Computed values

- Ag2CdGa2S8Zn3 [#1], Zn-site Li (Li(Zn)), 1a site at x = 0.49, y = 0.83, z = 0.76, growth conditions giving the lowest defect formation energy: r²SCAN with HSE06 band edges defect formation energy E^f for a mid-gap Fermi level -0.05 eV